## gas-phase reaction GeMe3Cl → GeMe3 + Cl
a collision-limit estimate on ωB97M(2)//PBE0-D3(BJ) results
remark: not checked against measurements
upper bound on log10(k∞/s⁻¹) at 200 °C: -31.5
upper bound on log10(k∞/s⁻¹) at 300 °C: -23.0
upper bound on log10(k∞/s⁻¹) at 400 °C: -17.1

## tetragonal polymorph (P42/nmc) of ZrO₂ alloyed with cerium on 12.5% of the metal sites with the solute atoms clustered next to one another, relaxed lattice, Zr₂₈Ce₄O₆₄ simulation cell
DFT-LDA results
remark: not checked against measurements
average high-frequency dielectric constant ε∞: 5.90